Simulation summary

matlockite-type BaFCl (P4/nmm)
functional: DFT (LDA)
computed band-gap energy: 5.15 eV

α-quartz-type GaAsO$_4$ (P3$_1$21)
functional: DFT-HSE06
computed band-gap energy: 5.40 eV